We ran PBEsol+SOC on NaTaO3 (Pm-3m) (using the NaUO3 cell parameters) (remark: doubtful) and found that its harmonic mean of the directional hole effective masses is 1.966 m0.
When AlGa3P2As2 (Cm) (at 2 GPa) is calculated with GFN1-xTB (tight binding), the mean atomic volume is 22.0 Å³/atom.
We ran vdW-DF on HfSn2SSe5 (P3m1) (uniaxial strain ε = +1.5% along [1-100]) (remark: doubtful: the differences between the cells may be largely numerical noise or rounding) and found that its electron effective mass is 0.43 m0.
We ran HSE06 hybrid DFT on Al8Ge (I4/mmm) and found that its mean atomic volume is 16.5 Å³/atom.
When RaMnSO6 (P312) (at 6 GPa) is calculated with BEEF-vdW, the mean atomic volume is 12.9 Å³/atom.
When Rb2LiHoF6 (Fm-3m) is calculated with SevenNet-l3i5 (machine-learned potential), the bulk modulus B_0 is 36 GPa.
When Bi2O2Te (I4/mmm) is calculated with N12, the computed band gap is 0.00 eV.
We ran revTPSS on BaCuSO6 (P312) and found that its magnetization M is 0.11 μB/atom.
When BaLaFe2O6 (P4/mmm) is calculated with HSE06 hybrid DFT, the magnetization M is 0.90 μB/atom.
We ran HSE06 hybrid DFT on Mg2AgF5 (Cmcm) (+2% biaxial strain in the (001) plane, other dimensions held) and found that its ⟨d_NN⟩ is 2.067 Å, its distance from silver to the closest atom in its first coordination shell is 2.456 Å and its longest Ag bond length in the first coordination shell is 2.460 Å.
We ran rev-vdW-DF2 on V3S5Se (P3m1) and found that its ΔH_f is -0.99 eV atom⁻¹.
When Sr2FeTaO6 (Fm-3m) is calculated with PBEsol+DMFT, the largest local d moment surviving at long times in the paramagnet is 4.678 μB and the largest equal-time local magnetic moment of any d shell is 4.709 μB.